r2SCAN meta-GGA run on Ge3Si [P63mc], +4.5% shear strain between [0001] and [1-100] finished: calculated lowest direct band-gap energy E_dir = 0.410 eV